Simulation summary

[r²SCAN] rhombohedral Al2Ti2GeO9 (R-3c, No. 167): high-frequency dielectric constant ε_∞ (r2SCAN) = 4.60
[phonons alone in r2SCAN, at 300 K] AlB2-type ZrB2 (P6/mmm, No. 191): electron λ_mfp (300 K, r2SCAN) = 47.2 nm
[r2SCAN, from the optical spectrum] tetragonal Zn3Ga9O16 (P-4m2, No. 115): Drude plasma frequency = 2.50 eV
[r2SCAN, from the Fermi surface] tetragonal Ti4Os3 (I4/mmm, No. 139): directionally averaged Drude plasma energy = 3.57 eV